Calculated properties

Task: estimate the PET-OMat-S (machine-learned potential) result for VMn (space group Pm-3m).
Answer: ΔH$_f$ -0.31 eV per atom